* orthorhombic Br1 F3 Rb4 in Pmmm, on the lattice of Cs4F3Br: PBEsol0 computed bandgap energy 5.99 eV
* rhombohedral Pb1 Te2 Zn1 in R3m, +2% biaxial strain in the (0001) plane, other dimensions held: r2SCAN+D3(BJ) hole conductivity effective mass (directional harmonic mean) 0.445 mₑ, E_strain 6.572 meV per atom, average in-plane stress (σ_xx + σ_yy)/2 (tensile > 0) 1.456 GPa
* N-niobium pentoxide: DFT (PBEsol) lowest q = 0 optical phonon frequency ν_opt (minus sign if imaginary) -50.13 cm⁻¹
* cubic Re1 S1 Te1 in F-43m: hybrid DFT (HSE06) computed bandgap energy 0.57 eV
* hexagonal O9 Pb1 Si4 in P-6c2: GW (G0W0 from PBEsol) computed minimum direct band gap 5.203 eV
* Sn2CdO3 in P21/m: r2SCAN+rVV10 D_calc 6.399 g cm⁻³, mean nearest-neighbor separation 2.124 Å, b 4.102 Å, length of lattice vector c 8.323 Å, avg. NN distance at the Cd site (4 neighbors) 2.260 Å
* tetragonal B2 Fe1 Ir1 Sc1 in I-4m2: DFT (PBEsol) lowest q = 0 optical phonon frequency ν_opt (minus sign if imaginary) 187.9 cm⁻¹
* orthorhombic Ir1 Nb5 in Cmmm, at 12 GPa: DFT (PBEsol) volume per atom 15.9 Å³ per atom
* tetragonal Ca1 Cu4 P2 in P4_2/mnm: PET-MAD-S 1.6 (machine-learned potential) heat of formation -0.51 eV/atom
* WMo3S4Se2Te2 in P3m1, P3m1 order with 4% unlike pairs: mBEEF (remark: doubtful: it includes the strain energy of another functional's geometry) heat of formation -0.57 eV/atom
* Cu2ZnSiSe4 in Pmn21, +2% biaxial strain in the (010) plane: SevenNet-0 (machine-learned potential) E_strain 4.658 meV per atom, average in-plane stress (σ_xx + σ_yy)/2 (tensile > 0) 1.723 GPa
* RhPdO2 in R-3m, -2.4% uniaxial strain along [0001]: DFT (PBEsol) volume per atom 11.8 Å³ per atom